{"formula": "Y/Nb-codoped HfO₂ in the antipolar Pbca phase, 6.25 cation% Y and 6.25 cation% Nb", "case": "clamped to the polar phase's (001) plane at 0% biaxial strain, in its own lowest orientation, one quasi-random Hf28Y2Nb2O64 cell", "xc": "HSE06 on r2SCAN+rVV10 geometries", "remark": "not checked against measurements", "computed bandgap energy (counting any defect levels) [eV]": 4.72}
{"formula": "ZnO (zinc oxide)", "case": "carbon atom occupying an oxygen lattice site (C_{O}), net spin 2 μB at charge 0 and 1 μB at charge -1", "xc": "HISS", "remark": "such values missed their lab check", "reorganization energy in charge state 0, from the optimized geometry of charge state -1 [eV]": 0.84, "SHR in charge state 0, from the geometry of charge state -1": 29, "effective phonon energy ħΩ in charge state 0, along the 0/-1 configuration coordinate [meV]": 25, "reorganization energy in charge state -1, from the optimized geometry of charge state 0 [eV]": 0.85, "SHR in charge state -1, from the geometry of charge state 0": 28, "effective phonon energy ħΩ in charge state -1, along the 0/-1 configuration coordinate [meV]": 26}
{"formula": "zinc-blende ZnS", "sg": "F-43m", "case": "germanium atom occupying a zinc lattice site (Ge_{Zn}), charge +2, atom: S with 1 Ge at 2.26 Å and 3 Zn at 2.46 Å, 2.3 Å from the defect", "xc": "r2SCAN ΔSCF", "remark": "such values missed their lab check, which had only other elements", "S 2p core-level shift (CLS) referenced to the ideal bulk crystal [eV]": 1.58, "initial-state term of ΔEB(S 2p) (defective minus perfect crystal) [eV]": 1.74, "final-state term of the S 2p CLS (referenced to the defect-free bulk) [eV]": -0.16}
{"formula": "In-Ga-Zn oxide (amorphous, 2:1:3 metal atomic ratio)", "case": "In atom (bonded to 6 O; 3.77 Å from the defect) at an O vacancy holding one H (charge +1; as H on metal; the missing O was bonded to 4 In; nearest metals In at 2.1 Å, In at 2.2 Å, In at 2.4 Å, In at 2.7 Å and Zn at 3.0 Å)", "xc": "DFT-r2SCAN", "remark": "not checked against measurements; a learned potential made the glass; without the cell's charged background, about 0.2 eV higher per unit of positive charge; with the core hole its sign may differ", "ΔEB(In 1s, initial state) with respect to the pristine-film In average [eV]": -0.05, "initial-state In 1s core-level binding energy shift relative to the same atom in the defect-free structure [eV]": 0.04}
{"formula": "AlN (aluminum nitride)", "case": "yttrium-zinc pair (Y_{Al}–Zn_{Al}), charge 0, spin 1/2, about Cs symmetry, nucleus: Y with 5 N at 2.14 to 2.82 Å, part of the defect, 2.17 Å from the atom with the most spin", "xc": "PBEsol on HSE06 geometries", "net spin within the atom's Voronoi cell [electrons]": 0.029}
{"formula": "N migration toward the interior of molybdenum at its stepped (321) surface", "case": "the most weakly bound atom of an adsorbed layer of 10.8 N atoms/nm² (6 per cell), with the others left on the surface, from its most stable site on the surface to that up to 2.15 Å deep", "xc": "rev-vdW-DF2", "remark": "not checked against measurements; a whole plane shifted sideways, so it may depend on the slab's size", "overall activation energy (no ZPE) [eV]": 1.97, "barrier zero-point correction ΔZPE [eV]": -0.03, "preexponential factor A at 300 °C [s⁻¹]": 8.1e+12}
{"formula": "aqueous [Y(C2O4)2(H2O)4]⁻", "case": "dodecahedral, singlet, ligand bound by 4 carboxyl O; ligand, in any protonation state: oxalate", "xc": "B3LYP-D4/C-PCM with no outer waters", "largest harmonic wavenumber [1/cm]": 3838}
{"formula": "atomic O adsorbed on Ru(0001) precovered with 1.3 cod per nm²", "case": "1.59 nm² cell, cod: 1,5-cyclooctadiene", "xc": "rev-vdW-DF2", "shortest O–Ru bond length between adsorbate and surface [Å]": 2.00}
{"formula": "pristine hexagonal-phase La₂O₃(0001) slab after HF adsorption at 5.8 per nm²", "case": "1.20 nm² cell", "xc": "r2SCAN+rVV10", "remark": "a rebuilt layer, which a real surface needn't reach", "back bonds broken per computational cell": 40}
{"formula": "amorphous In-Zn-O with In:Zn = 1:1", "case": "O atom (bonded to 3 In and 1 Zn; 3.03 Å from the defect) at an O vacancy holding one H (charge -1; as H on metal; the missing O was bonded to 1 In and 2 Zn; nearest metals Zn at 1.7 Å, In at 1.9 Å, Zn at 2.0 Å, Zn at 3.1 Å and Zn at 3.4 Å)", "xc": "LAK on r2SCAN geometries", "remark": "such values missed their lab check; a learned potential made the glass; it may ionize in a larger cell; metals trap two of the electrons, and in HSE06 such forms are almost never as stable as charge +1", "¹⁷O C_Q [MHz]": -2.29}
{"formula": "4H-silicon carbide", "case": "nitrogen-nitrogen pair (N_{C}–Nᵢ), on the quasi-cubic site of C, net spin 1 μB at charge +1 and 0 μB at charge 0, in a metastable form at charge 0", "xc": "DD-r2SCAN", "remark": "it has rearranged away from the named sites; such values missed their lab check", "vertical emission energy for radiative electron capture at charge state +1 [eV]": 0.75, "vertical excitation energy from the defect level to the CBM, initial charge state 0 [eV]": 3.03, "Eem for hole capture at q = 0 (vertical, if radiative) [eV]": 0.47, "Franck-Condon photoionization energy for hole release from charge +1 [eV]": 2.75}
{"formula": "NbP (niobium phosphide)", "sg": "I4₁md", "case": "(001) face, NbAs-type structure, 17.2 Å slab, relaxed in the 1×1 cell, cut between atomic planes 1.91 Å apart, with Nb outermost on one side and P on the other", "xc": "DFT-r2SCAN", "remark": "r2SCAN probably overstates the clean faces' magnetism; the clean faces are a reconstruction, which may need heat to form", "E_vac − EF (on the side cut with Nb outermost) [eV]": 4.53, "E_vac − EF (on the side cut with P outermost) [eV]": 5.54}
{"formula": "amorphous In-Zn-O with In:Zn = 1:3", "case": "O atom (bonded to 2 In and 2 Zn; 3.16 Å from the defect) at an O vacancy holding one H (charge +1; as H on metal; the missing O was bonded to 1 In and 3 Zn; nearest metals Zn at 1.7 Å, Zn at 2.2 Å, In at 2.2 Å, Zn at 2.5 Å and Zn at 3.2 Å)", "xc": "HSE06 on r2SCAN geometries", "remark": "such values missed their lab check; a learned potential made the glass", "¹⁷O C_Q [MHz]": -1.58}
{"formula": "amorphous Ga-Zn-O with Ga:Zn = 2:1", "case": "Ga atom (bonded to 5 O; 3.51 Å from the defect) at an O vacancy holding two H (charge +2; as one H on metal and a hydroxyl; the missing O was bonded to 2 Ga and 2 Zn; nearest metals Ga at 1.9 Å, Zn at 1.9 Å, Ga at 2.4 Å, Zn at 2.5 Å and Zn at 3.3 Å)", "xc": "HSE06 on r2SCAN geometries", "remark": "such values missed their lab check; a learned potential made the glass", "C_Q (e²qQ/h) of ⁷¹Ga [MHz]": -10.4}
{"formula": "Al(CH₃)₂ on Al/Ir-terminated IrAl(110) with 9.8 preadsorbed F atoms/nm²", "case": "1.02 nm² cell", "xc": "r2SCAN+rVV10//rev-vdW-DF2", "remark": "the same calculation in rev-vdW-DF2 missed its lab check on clean surfaces; the surface itself rearranges; an adsorbed state may be short-lived; the layer has a lower arrangement that the search missed; the search may have missed a lower arrangement of the layer; may include a further rebuilding of the surface", "formation energy with Al(s), CH₄(g) and H₂(g) as reference states [eV]": -1.57}
{"formula": "Re (rhenium)", "sg": "P6₃/mmc", "case": "freestanding (10-10) thin film (t = 3.11 nm), 26 atomic layers, both faces Re-terminated and cut 0.80 Å above the next layer, 300 K, current along [0001]", "xc": "DFT-r2SCAN", "remark": "not checked against measurements", "G_ball/W (ΔEF = -0.2 eV) [G₀/nm]": 46.8, "G_ball/W (ΔEF = -0.1 eV) [G₀/nm]": 44.2, "G_ball/W (ΔEF = +0.1 eV) [G₀/nm]": 44.0, "G_ball/W (ΔEF = +0.2 eV) [G₀/nm]": 44.3}
{"formula": "Pd₂Si (palladium silicide)", "sg": "P-62m", "case": "migration of the rhenium interstitial", "xc": "PBEsol on r2SCAN geometries", "remark": "not checked against measurements", "relative energy of the true interstitial configuration, referenced to the most stable configuration with the atom on a host site [eV]": 0.02}
{"formula": "bare silicon (001) surface with a 2×1 reconstruction", "case": "band of the Ge-H stretch of GeH bonded to three Si (one mode per cell) at the reacting site after the step H2O(g) → OH* + H* (at the two atoms of one dimer (bare Si and bare Ge)), 2.4 nm² cell", "xc": "DFT-PBEsol", "remark": "the product may have lower forms", "harmonic normal-mode frequency [1/cm]": 2012}
{"formula": "monoclinic hafnium oxide", "case": "calcium-tungsten pair (Ca_{Hf}–W_{Hf}), charge +1, spin 1/2, about C1 symmetry, nucleus: Hf with 7 O at 2.04 to 2.23 Å, 2.22 Å from the atom with the most spin", "xc": "r2SCAN on HSE06 geometries", "remark": "this charge is never the stable one", "net spin within the atom's Voronoi cell [electrons]": -0.012}
{"formula": "gas-phase reaction [ZnMe(SH)]2 → 2 ZnMe(SH)", "xc": "a collision-limit estimate on PBE0-D3(BJ)", "remark": "not checked against measurements", "log10 of an upper bound on the high-pressure rate constant in s⁻¹ at 200 °C": 10.1, "log10 of an upper bound on the high-pressure rate constant in s⁻¹ at 300 °C": 11.6, "log10 of an upper bound on the high-pressure rate constant in s⁻¹ at 400 °C": 12.7}
{"formula": "amorphous Ga-Zn oxide (Ga:Zn = 5:1)", "case": "Ga atom (bonded to 4 O; 2.40 Å from the defect) at an O vacancy holding two H (charge +2; as one H on metal and a hydroxyl; the missing O was bonded to 3 Ga; nearest metals Ga at 1.8 Å, Ga at 2.0 Å, Ga at 2.2 Å, Ga at 3.1 Å and Zn at 3.6 Å)", "xc": "DFT-r2SCAN", "remark": "such values missed their lab check; a learned potential made the glass; the sign means little, as η is near 1", "C_Q (e²qQ/h) of ⁷¹Ga [MHz]": 12.1, "electric field gradient asymmetry parameter": 0.96}
{"formula": "amorphous In-Ga oxide (In:Ga = 1:1)", "case": "Ga atom (bonded to 4 O; to 5 O without the defect; 3.98 Å from the defect) at an O vacancy with one H 3.0 Å away (charge +1; as H on metal; the missing O was bonded to 2 In and 2 Ga; the metals nearest to the vacant site are In at 2.2 Å, Ga at 2.4 Å, Ga at 2.4 Å, In at 2.8 Å and Ga at 3.4 Å)", "xc": "LAK on r2SCAN geometries", "remark": "such values missed their lab check; a learned potential made the glass", "C_Q (e²qQ/h) of ⁷¹Ga [MHz]": -23.7}
{"formula": "a-GeSe₂", "case": "one Kr atom, at one cell's bottleneck, centred 2.23 Å from the nearest atom of the undisturbed glass, closest contact Kr to Se 3.14 Å", "xc": "r2SCAN on r2SCAN+rVV10 geometries", "remark": "not checked against measurements; a learned potential made the glass; counted from a lower form of the glass", "Ea for diffusion (highest transition state on the easiest route through the glass vs. the most stable site) [eV]": 1.34}
{"formula": "interstitial H near the interface of amorphous SiO2 on β-Ga2O3(-201)", "case": "1.6 Å into the amorphous SiO2 from interface 2, bonded to 1 O at charge +1, bonded to 1 Ga at charge -1, Fermi level at the VBM of β-Ga2O3, against H2 molecules", "xc": "DFT-r2SCAN", "remark": "one site in one model; not converged with the cell's size; its depth differs with its charge; not checked against measurements", "ΔHf (q = +1) [eV]": -2.78}
{"formula": "clean Ir(111) single-crystal surface", "case": "ordered monolayer of the phosphonic acid C12H27O3P (R-PO(OH)2 → RPO3* + H2, R = dodecyl), 5.24 molecules per nm², 1 per cell", "xc": "r2SCAN+rVV10 on rev-vdW-DF2 geometries", "remark": "not checked against measurements; a thicker slab probably binds a little more strongly", "SAM formation energy per molecule vs the unfunctionalized surface and gas-phase precursor (negative if exothermic) [eV]": -2.04}
{"formula": "gas-phase dissociative ionization e⁻ + HfCp(OH)2 → HfCp(OH)⁺ + OH + 2 e⁻", "xc": "CCSD(T)//ωB97X-D3(BJ)", "remark": "not checked against measurements", "thermochemical threshold at 0 K [eV]": 11.63}
{"formula": "amorphous In-Ga-Zn oxide (In:Ga:Zn = 10:1:1)", "case": "In atom (bonded to 5 O; 3.77 Å from the defect) at interstitial H (charge +1; as a hydroxyl; nearest metals In at 2.6 Å, Ga at 2.7 Å, In at 2.7 Å, In at 3.3 Å and In at 3.4 Å)", "xc": "LAK on r2SCAN geometries", "remark": "such values missed their lab check, which had only other elements; a learned potential made the glass; includes a lasting rearrangement of the glass", "C_Q(¹¹⁵In) [MHz]": 213}
{"formula": "AlAs (aluminum arsenide)", "case": "vacancy-hydrogen pair (Va_{As}–Hᵢ), charge -2, atom: As with 4 Al at 2.44 to 2.91 Å, 2.2 Å from the defect", "xc": "HSE06 ΔSCF on r2SCAN geometries", "remark": "such values missed their lab check; one k-point can split like atoms by about 0.3 eV", "As 3d core-level shift (CLS) referenced to the ideal bulk crystal [eV]": -1.05}
{"formula": "single antimony adatom on the bare NiSi(010) surface indexed in the Pnma setting with b as the smallest lattice parameter", "xc": "transition-state theory on RPBE with r2SCAN+rVV10's prefactor", "remark": "the same calculation in r2SCAN+rVV10 missed its lab check on barriers; probably depends on the cell's size; the thin slab distorts; the surface is metastable, as it has a lower form", "Γ_hop per path in the easiest direction at 25 °C [s⁻¹]": 43000, "Γ_hop per path in the easiest direction at 100 °C [s⁻¹]": 1.5e+06, "Γ_hop per path in the easiest direction at 250 °C [s⁻¹]": 9.2e+07, "Γ_hop per path in the easiest direction at 400 °C [s⁻¹]": 8.9e+08}
{"formula": "Pt growth on Pt(111) by thermal ALD with alternating pulses of Pt(acac)2 and H₂", "case": "doses: 10 Pa for 2 s then 100 Pa for 10 s, with 5 s purges, acac: acetylacetonate", "xc": "a mean-field microkinetic model on rev-vdW-DF2 (worse than guessing on published processes)", "remark": "this model missed its lab check; the model has no sink for the precursor's carbon, so any that stays limits growth; no sign that the precursor is stable; the precursor may go on decomposing, so the real window may end far lower; the film may be impure; the window has gaps", "upper temperature limit of the ALD window (scanned from 50 to 400 °C) [°C]": 400}
{"formula": "cubic scandium oxide", "sg": "Ia-3", "case": "cobalt atom occupying a scandium lattice site (Co_{Sc}), on the 8a site with 6 O neighbours at a mean 2.12 Å, in the growth that favours it most, with chemical potentials relative to the elements of -1.77 eV for Co and -8.01 eV for Sc", "xc": "r2SCAN with HSE06 band edges", "remark": "the defect may not keep this charge in a larger cell; not checked against measurements", "ΔEf(q = +3) with the Fermi energy at the VBM [eV]": -0.88}
{"formula": "bare monoclinic ZrO2(-111)", "case": "surface O atom (bonded to 2 Zr, and to Mo of the adsorbate; 0.1 Å above the adsorbate-free surface's top heavy atom) beside intact adsorbed MoOCl4, coverage 0.75 per nm²", "xc": "r2SCAN+rVV10", "remark": "partly dissociated, with a bond stretched by over 18%", "shortest O-Zr bond distance [Å]": 2.21, "longest O–Zr bond length [Å]": 2.35, "r(O_surf–Mo_ads) [Å]": 1.83}